polar Pca2₁ HfO<sub>2</sub> with cation-site fractions of 3.12% Y and 3.12% V, fully relaxed, single Hf<sub>30</sub>YVO<sub>64</sub> SQS
functional: r2SCAN+rVV10
mean atomic charge of Y from Bader analysis: 2.25 e
mean atomic charge of Hf from Bader analysis: 2.73 e
mean atomic charge of V from Bader analysis: 2.36 e
mean atomic charge of O from Bader analysis: -1.35 e

a-Ga-Zn-O (cation ratio Ga:Zn = 1:1), O atom (of those within 4 Å) whose 1s level changes most at an O vacancy holding two H (charge 0)
functional: HSE06 ΔSCF on r2SCAN geometries
remark: not checked against measurements; a learned potential made the glass; some sites include a lasting rearrangement of the glass
mean shift in O 1s core-electron binding energy (ΔCEBE) across 8 sites, measured from the oxygen average in the defect-free film: 0.05 eV
XPS binding-energy shift of O 1s from the oxygen average in the defect-free film (lowest value among 8 sites): -0.95 eV
ΔBE(O 1s) relative to the O mean in the defect-free film (max of 8 sites): 0.57 eV
O 1s binding energy shift scatter (1σ, 8 sites): 0.55 eV

the aqueous cleavage of the Si-N bond of Si(CH3)(NH2)2-NHSiH3 (a cluster model of SiCN) by water (helped by NH3), 3 further explicit waters, etchant at 1 mol/L, associative path
functional: ωB97M-V/C-PCM//B3LYP-D4
remark: this method missed its lab check; in ωB97M-V/SMD it lies below a neighboring minimum, so is no barrier from that side
ΔG‡(TS1) vs. separated reactants (Si–O formation + H transfer, 25 °C): 81.8 kJ/mol
relative free energy of the second transition structure (H transfer) at 25 °C, with the sum of the isolated reactants set to zero: 86.0 kJ/mol
free energy of the third activated complex (H transfer) relative to the sum of the individual reactant free energies at 25 °C: 57.8 kJ/mol
free energy of the H-transfer transition state TS4 relative to the isolated reactants at 25 °C: 55.3 kJ/mol
G(TS5, Si–N cleavage) − G(separated reactants) at 25 °C: 43.4 kJ/mol

splitting of SiH<sub>2</sub>(OH)-GeH<sub>3</sub> (model cluster for SiGe) at its Si–Ge bond by the HF<sub>2</sub>⁻ anion together with the NH<sub>4</sub>⁺ cation in aqueous medium, with 3 extra water molecules treated explicitly, 1 mol L⁻¹ preassembled etchant, via an associative pathway
functional: B3LYP-D4/C-PCM
remark: this method missed its lab check; ωB97M-V's barriers for Ge and SiGe are far above those from measured etch rates
rise in G at 25 °C evaluated between the same two points as the ωB97M-V barrier: 55.9 kJ/mol

a-In-Ga-O (cation ratio In:Ga = 2:1), O atom (bonded to 3 In at 2.08 to 2.10 Å), quenched sample no. 5, free of defects
functional: HSE06 on r2SCAN geometries
remark: such values missed their lab check; a learned potential made the glass
¹⁷O quadrupole coupling constant (C_Q): 4.71 MHz

aqueous-phase oxidation of SiH<sub>2</sub>(OH)-GeH<sub>3</sub> (a model cluster for SiGe) with H<sub>2</sub>SO<sub>5</sub> at the Si-Ge bond, 3 additional explicit water molecules, 1 M preassociated etchant, stepwise oxidation
functional: PBE0-D3(BJ)/SMD//B3LYP-D4
remark: this method missed its lab check; the change with temperature is unreliable; a lower path may exist; ωB97M-V's barriers for Ge and SiGe are far above those from measured etch rates
log₁₀(k<sub>TST</sub>/s⁻¹) per bond (80 °C, [preassociated etchant] = 1 M): 0.0
log₁₀(k<sub>TST</sub>/s⁻¹) per bond (130 °C, [preassociated etchant] = 1 M): 0.4

Re in P6<sub>3</sub>/mmc, freestanding 0.22-nm-thick (0001)-oriented thin film, 1-atomic-layer slab, [1-100] transport direction, 300 K
functional: PBEsol on rescaled r2SCAN geometries
remark: not checked against measurements; the relaxation wasn't fully converged
width-normalized ballistic conductance: 10.5 G₀/nm
ballistic Landauer conductance per cross-sectional area G/A: 3.65 ×10¹⁵ S/m²
ballistic conductance per unit area normalised by its bulk value: 3.16
bulk-normalized conductivity (CRTA, same τ as bulk): 4.31
percentage of ballistic conductance carried by majority-spin electrons: 50 %

amorphous multicomponent oxide with In, Ga and Zn cations in a mole ratio of 1:4:1, O atom (bonded to 1 In and 2 Ga; 2.82 Å from the defect) at an O vacancy holding one H (charge -1; as H on metal; the missing O was bonded to 3 Ga; nearest metals Ga at 1.5 Å, Ga at 2.1 Å, Ga at 2.4 Å, Ga at 3.7 Å and Ga at 3.8 Å)
functional: LAK on r2SCAN geometries
remark: such values missed their lab check; a learned potential made the glass; metals trap two of the electrons, and in HSE06 such forms are almost never as stable as charge +1
¹⁷O quadrupole coupling constant (C_Q): 4.88 MHz

AlP (F-43m) with Te replacing 3.12% of the P atoms (7.6×10²⁰ cm⁻³), neutral dopants in a periodic supercell, undoped r2SCAN lattice parameters
functional: r²SCAN
remark: the same calculation in HSE06 missed its lab check
spin–orbit coupling (SOC) correction to the optical mass for rigid-band filling of the pure host to the same electron density: 0.0 %

sixfold-coordinated site on the α-AlF<sub>3</sub> (01-12) surface, reaction Al(NMe2)* + F* + HNMe2(g) → Al(NMe2)2* + HF(g) at a top Al atom (originally bonded to 6 F), periodic surface cell, 1.92 nm² in area
functional: rev-vdW-DF2//r2SCAN+rVV10
remark: not checked against measurements; a state may be metastable
reaction energy ΔE for taking up the ligand: 1.33 eV

bare monoclinic WO3(001), ordered monolayer of the thiol C7H8S (R-SH → RS* + H*, R = benzyl, H* on a surface anion), 3.69 molecules per nm², 2 per cell
functional: optB88-vdW on rev-vdW-DF2 geometries
remark: not checked against measurements; protons moved, so the layer isn't quite the equation's product
reaction energy per molecule relative to the uncoated surface and gas-phase molecules (negative = favorable): -1.59 eV

Al<sub>3</sub>Lu in Pm-3m, vacancy–oxygen complex (V<sub>Al</sub>–O<sub>i</sub>), in a hole beside the vacant site
functional: RPBE
remark: not checked against measurements
relative formation energy of O (most stable site = 0) under extreme Al-rich conditions, at which a native defect forms at no energy cost: 1.51 eV
relative formation energy of O (most stable site = 0) under extreme Lu-rich conditions, at which a native defect forms at no energy cost: 0.48 eV
defect formation energy relative to the lowest-energy O site, with chemical potentials halfway between their extremes: 0.90 eV